DFT results

TaFeP (Pnma, #62) by r²SCAN → E_f -0.73 eV atom⁻¹
Sc2CrF9 (P-3m1, #164) by r²SCAN → E_f -3.87 eV atom⁻¹
zirconium germanate (ZrGeO4) (I41/a, #88) by PBE0 → net magnetization 0.00 μ_B/atom
KScO2 (R-3m), (10-11) surface by r²SCAN → surface energy σ 0.86 J m⁻²
CsNiAsO4 (R-3, #148), u: Ni 0.4 by r²SCAN+U with 0.4 eV on Ni → overpotential for the oxygen evolution reaction (OER) 1.10 V, reaction Gibbs energy ΔG of the OH-to-O step 2.33 eV, free energy of adsorption ΔG_ads of OH 0.82 eV
HfPt2 (Cmcm, #63) by r²SCAN+rVV10 → cell volume per atom 17.0 Å^3/atom
pyrochlore lanthanum hafnate by r²SCAN → cell volume per atom 14.2 Å^3/atom
Cr2GeC MAX phase (P63/mmc), (10-10) surface by r²SCAN → surface energy σ 1.60 J m⁻²
La6Ir3Pt (R3, #146) by r²SCAN → crystal density 9.85 g/cm³, energy relative to competing phases 19 meV/atom, atomisation energy per atom 5.88 eV atom⁻¹, density of states at the Fermi energy 0.84 per eV per atom
Sc4TiCo5 (P4/mmm, #123) by r²SCAN+rVV10 → cell volume per atom 14.8 Å^3/atom
Ag8BAs7Se16 (P-1, #2) by r²SCANh → calculated smallest direct band-gap energy E_g,dir 1.09 eV, crystal density 5.94 g/cm³, energy relative to competing phases 122 meV/atom
Cu10Hg3Zn2Ge5S20 (C2, #5) by r²SCAN → shear elastic modulus 32 GPa, Young's modulus 85 GPa
MnRuAs4 (P21212) by r²SCAN → net magnetization 0.00 μ_B/atom
CuHg8Zn7O16(11-2) surface (C2/m, #12) by r²SCAN (remark: may be polar) → surface energy σ 0.91 J m⁻²
KTa(PO4)2 (C2/m) by r²SCAN+rVV10 → bulk modulus K 39 GPa
SrLa3Ru (Cmmm) by r²SCAN → cell volume per atom 38.0 Å^3/atom
platinum digermanide (PtGe2) (Cmce, #64) by r²SCAN → crystal density 10.79 g/cm³, energy relative to competing phases 104 meV/atom, atomisation energy per atom 4.72 eV atom⁻¹, density of states at the Fermi energy 0.30 per eV per atom
Ge2SiSe6(110) surface (I-42d, #122) by r²SCAN+rVV10 → surface energy σ 0.59 J m⁻²
NaIn3As2Se2 (P-4m2, #115) by DD-r²SCANH with spin-orbit coupling → DD-r²SCANH E_g(min. direct) − E_g(fundamental) 0.00 eV
Zr2TcIn (P4/mmm, #123) by r²SCAN+rVV10 → crystal density 8.32 g/cm³, energy relative to competing phases -8 meV/atom, atomisation energy per atom 5.78 eV atom⁻¹, density of states at the Fermi energy 0.26 per eV per atom
LiCuIn2Se4 (I-4, #82) by the study of doping limits (r²SCAN, against HSE06's band edges) → n-type Fermi-level pinning position below the conduction band edge 0.077 eV, p-type Fermi level limit above E_v 0.24 eV
Na2ZnS2 (Ibam, #72) by r²SCAN+rVV10 → cell volume per atom 20.5 Å^3/atom
BaBiO2(NO3) (Cm, #8) by r²SCAN+rVV10 → E_f -1.54 eV atom⁻¹
Ag16CuHg8Sn7Se8S24 (Cm, #8) by r²SCAN+rVV10 → bulk modulus K 50 GPa